Computed values

## AuGa4Ti5 (P4/mmm, tetragonal)
r2SCAN results
DOS at E_F with SOC: 0.61 per eV per atom

## PdCu9Au2 (P4/mmm)
r2SCAN results
average partial charge on palladium by Bader partitioning: -0.40 e
average partial charge on copper by Bader partitioning: 0.17 e
average partial charge on gold by Bader partitioning: -0.58 e

## B3FeW3 (Cmcm, orthorhombic)
r2SCAN results
elastic constant C11: 552 GPa
elastic constant C12: 245 GPa
elastic constant C13: 204 GPa
elastic constant C22: 546 GPa
elastic constant C23: 240 GPa
elastic constant C33: 561 GPa

## GdO9Sb3 (P21/m, monoclinic)
r2SCAN results
average partial charge on gadolinium by Bader partitioning: 2.25 e
average partial charge on antimony by Bader partitioning: 3.12 e
average partial charge on oxygen by Bader partitioning: -1.29 e

## Ta4GaC2As (P-6m2)
r2SCAN results
abs. cross section per particle volume (small sphere in water, 400–700 nm): 12 μm²/μm³
abs. cross section per particle volume (small sphere in water, 700–1350 nm): 5.7 μm²/μm³

## Sb4SiTe7 (P-3m1, trigonal)
r²SCAN+rVV10 results
average electron effective mass: 0.25 mₑ

## Cl5GaNa4 (C2/m, monoclinic)
r2SCAN results
average QTAIM atomic volume of Na: 9.3 Å^3
average QTAIM atomic volume of Ga: 22.7 Å^3
average QTAIM atomic volume of Cl: 34.5 Å^3

## Rb2S6TaU (R-3m, rhombohedral)
r²SCAN+rVV10 results
average QTAIM atomic volume of Rb: 27.6 Å^3
average QTAIM atomic volume of U: 18.1 Å^3
average QTAIM atomic volume of Ta: 11.8 Å^3
average QTAIM atomic volume of S: 30.4 Å^3

## Ca3Pd8Cu (R3m)
r2SCAN results
smallest palladium–palladium separation d_min: 2.64 angstrom
shortest Pd–Cu bond length: 2.73 angstrom
shortest Ca–Pd bond length: 2.99 angstrom

## RhIrGe2 (P21/m)
r2SCAN results
atomic volume: 15.4 Å3/atom

## Ge3Si (P-4m2)
r2SCAN results
shortest Ge–Si bond length: 2.41 angstrom
smallest germanium–germanium separation d_min: 2.45 angstrom

## F6KSrZn (Imma, orthorhombic)
r2SCAN results
number of electrons in occupied 3p states per K atom: 6.0
normalized first moment of the occupied K 3p projected density of states about the VBM: -9.60 eV
number of electrons in occupied 3d states per Zn atom: 9.7
normalized first moment of the occupied Zn 3d projected density of states about the VBM: -4.59 eV
number of electrons in occupied 2p states per F atom: 5.7
normalized first moment of the occupied F 2p projected density of states about the VBM: -1.53 eV

## Al2BNi6 (Fm-3m, cubic)
r2SCAN results
imaginary dielectric function ε_2 (interband only) at 3 eV: 8.4
imaginary dielectric function ε_2 (interband only) at 5 eV: 7.0

## Li4SnGeO6 (C2)
r2SCAN results
electron effective mass m_n* (density of states): 0.48 mₑ
effective density of states in the conduction band at room temperature: 8.4e+18 cm⁻³
gap to the next-higher conduction band: 2.83 eV
valence-band hole effective mass: 2.5 mₑ
m_h* (DOS): 5.3 mₑ
VB effective density of states at room temperature: 3.1e+20 cm⁻³

## Li3Mg2Se6U (C2/m, monoclinic)
HSE06 results
calculated bandgap energy: 2.11 eV

## CuF6SrZn (C2, monoclinic)
r2SCAN results
elastic shear modulus: 25.1 GPa
E-modulus: 65.7 GPa
ν: 0.31
D_calc: 4.46 g/cm^3
bulk modulus: 54.7 GPa
elastic anisotropy index Aᵁ: 0.91